First-principles data

According to HLE17, a 2D sheet of trigonal InSbSe<sub>3</sub> (space group P3m1) (1L nanosheet) (remark: doubtful) has a VBM depth below vacuum of 6.84 eV.
According to MS0, the (100) surface of In4AlP4Sb (space group I-4m2) (4.2 Å film) has a VBM depth below vacuum of 4.62 eV.
According to HSE06, the (11-20) surface plane of hexagonal CaCdPH (space group P6<sub>3</sub>mc) (8.4-Å-thick slab) has a VBM depth below vacuum of 4.74 eV.
According to HSE06, the (11-20) surface of RbNaTeBr6 (space group P312) (14.7 Å film) has a VBM depth below vacuum of 6.71 eV.
According to r2SCAN+D3(BJ), the (100) surface plane of monoclinic In<sub>2</sub>Al<sub>3</sub>N<sub>5</sub> (space group C2) (14.6-Å-thick slab) has a VBM depth below vacuum of 4.10 eV.
At the LDA level, the (010) surface of InAl3As3Sb (space group Cm) (4.2 Å film) shows a VBM depth below vacuum of 5.53 eV.
At the r2SCAN+SOC level, the (010) surface plane of monoclinic CsTlTeSe<sub>2</sub> (space group C2/m) (8.1-Å-thick slab) shows a VBM depth below vacuum of 4.00 eV.
According to r2SCAN+D3(BJ)-ATM, the (100) surface plane of tetragonal AlBAs<sub>2</sub> (space group P-4m2) (12.8-Å-thick slab) has a VBM depth below vacuum of 4.81 eV.